DFT results

[PBE0-D3(BJ)//ωB97X-D3(BJ)] gas-phase dissociative electron attachment e⁻ + Nb(NtBu)F3 → Nb(NtBu)F2⁻ + F (remark: not checked against measurements): thermochemical threshold energy at 0 K = 4.98 eV
[r2SCAN-D4//ωB97X-D3(BJ)] the gas-phase dissociative electron attachment e⁻ + InHF → InF⁻ + H (remark: not checked against measurements): thermochemical threshold energy at 0 K = 0.51 eV